{"compound": "Sc3Mn2Si3", "space_group": "Cmcm", "method": "r²SCAN", "remark": "metallic, and in good metals electrons carry most of the heat", "bulk-to-shear modulus ratio": 1.32, "P-wave velocity VP [km s⁻¹]": 7.02, "speed of sound (transverse waves) [km s⁻¹]": 4.31, "Debye velocity [km s⁻¹]": 4.76, "Debye temperature [K]": 551, "theoretical minimum κL [W/(m K)]": 1.3}
{"compound": "CoRh2Ga4", "space_group": "R-3m", "method": "r²SCAN", "remark": "metallic, and in good metals electrons carry most of the heat", "bulk-to-shear modulus ratio": 3.01, "P-wave velocity VP [km s⁻¹]": 5.02, "speed of sound (transverse waves) [km s⁻¹]": 2.41, "Debye velocity [km s⁻¹]": 2.71, "Debye temperature [K]": 332, "theoretical minimum κL [W/(m K)]": 0.93}